{"formula": "YPd₂Si₂", "sg": "I4/mmm, tetragonal", "xc": "PBEsol", "density of states within about 0.2 eV of the Fermi level [states/eV per atom]": 0.498, "shear modulus (Hill average) [GPa]": 58.33, "Young's modulus (Hill average) [GPa]": 154.3, "elastic constant C11 [GPa]": 212.0, "elastic constant C12 [GPa]": 77.25, "elastic constant C13 [GPa]": 127.9}
{"formula": "NbTiMo", "sg": "I4mm, tetragonal", "xc": "r2SCAN", "density of states within about 0.2 eV of the Fermi level [states/eV per atom]": 1.329, "mean Fermi velocity [10⁵ m/s]": 3.232}
{"formula": "Zr (zirconium)", "sg": "Fm3̄m, cubic", "xc": "PW91", "density of states within about 0.2 eV of the Fermi level [states/eV per atom]": 1.421, "mean Fermi velocity [10⁵ m/s]": 5.110}
{"formula": "fluorite-type cobalt disilicide", "case": "external pressure of 8 GPa", "experiment": "CoSi2 (Fm-3m) at ambient pressure: plasma energy 5.8 eV (optical)", "xc": "AM05", "density of states within about 0.2 eV of the Fermi level [states/eV per atom]": 0.322, "mean Fermi velocity [10⁵ m/s]": 7.771, "Drude plasma energy (mean over directions) [eV]": 6.642, "resistivity times mean free path, ρλ (mean over directions) [10⁻¹⁶ Ω m²]": 8.980}
{"formula": "Ni₃Sn₂P₂", "sg": "R3̄m, rhombohedral", "xc": "PW91", "density of states within about 0.2 eV of the Fermi level [states/eV per atom]": 0.572}
{"formula": "WMoSi", "sg": "F4̄3m, cubic", "xc": "r2SCAN", "density of states within about 0.2 eV of the Fermi level [states/eV per atom]": 0.607, "mean Fermi velocity [10⁵ m/s]": 5.805}
{"formula": "rocksalt scandium antimonide", "sg": "Fm3̄m, cubic", "case": "external pressure of 3 GPa", "xc": "PBE+SOC", "density of states within about 0.2 eV of the Fermi level [states/eV per atom]": 0.184, "mean Fermi velocity [10⁵ m/s]": 7.053}
{"formula": "Rh", "sg": "Fm-3m", "case": "at 5 GPa", "xc": "r2SCAN", "density of states within about 0.2 eV of the Fermi level [states/eV per atom]": 1.215, "mean Fermi velocity [10⁵ m/s]": 6.465}
{"formula": "HfTaNbC₃", "sg": "I4mm, tetragonal", "xc": "PBE", "density of states within about 0.2 eV of the Fermi level [states/eV per atom]": 0.322}
{"formula": "VP2", "sg": "P6/mmm", "xc": "r2SCAN", "density of states within about 0.2 eV of the Fermi level [states/eV per atom]": 0.802, "mean Fermi velocity [10⁵ m/s]": 5.470}
{"formula": "alpha-lanthanum dicarbide", "case": "+2.4% (001) biaxial strain", "xc": "PBEsol", "density of states within about 0.2 eV of the Fermi level [states/eV per atom]": 0.347, "mean Fermi velocity [10⁵ m/s]": 7.173, "Drude plasma energy (mean over directions) [eV]": 5.594, "Drude plasma energy (in the basal plane) [eV]": 5.095, "Drude plasma energy (along c) [eV]": 6.478, "resistivity times mean free path, ρλ (mean over directions) [10⁻¹⁶ Ω m²]": 12.68}
{"formula": "LaGa₆", "sg": "Pm3̄m, cubic", "xc": "WC", "remark": "doubtful: the average over energy may be far from the value at the Fermi level itself, and can even change the other way", "density of states within about 0.2 eV of the Fermi level [states/eV per atom]": 0.830}